| Crystal | Symmetry | System | Theory | Remark | Formation energy [eV] |
|---|---|---|---|---|---|
| TiCu2Al3 | Pm, monoclinic | neutral Cu vacancy (V_{Cu}) (11-fold site), 24-atom host supercell, chemical potentials taken from the elemental phases | DFT (LDA) | doubtful: it includes the strain energy of another functional's geometry | 1.62 |
| silicon | P222_1, orthorhombic | neutral H interstitial (H_{i}), 72-atom host supercell, chemical potentials taken from the elemental phases | BEEF-vdW | doubtful: it includes the strain energy of another functional's geometry | 1.51 |
| TiSn4S2Se8 | P3m1, trigonal | neutral Se-on-S antisite (Se_{S}) (site 1 of 2), 60-atom host supercell, chemical potentials taken from the elemental phases | SevenNet-0+D3(BJ) (machine-learned potential) | - | 0.19 |
| Zr4BN2 | P2_1/m, monoclinic | neutral native N interstitial (N_{i}), 28-atom host supercell, chemical potentials taken from the elemental phases | DFT (PBEsol) | doubtful: it relaxed to a cell whose proportions differ from the given one's by over 8% | -2.71 |